Simulation summary

HSE06 gives Fe3Ga in Immm (+1% [010] uniaxial strain) a calculated band gap Eg of 0.00 eV. r²SCAN+D3(BJ) gives Cu2CdSnSSe3 in Cm (remark: doubtful: the gap is so narrow that the bands may be crossed or inverted) a calculated band gap Eg of 0.07 eV.